DFT results

- β-cesium lead tribromide, under uniaxial strain of -1% in the [001] direction: r2SCAN+D3(BJ) electron band mass 0.24 m0
- ZnCdSe<sub>2</sub> (Pmc2<sub>1</sub>, No. 26): LMBJ electron band mass 0.18 m0
- C<sub>4</sub>Cl<sub>6</sub> (C2/m, No. 12): HSE06+D3 electron band mass 1.80 m0
- K4Cu2AsSb (Amm2), -3% uniaxial strain along [100], other dimensions held: revTPSS electron band mass 0.38 m0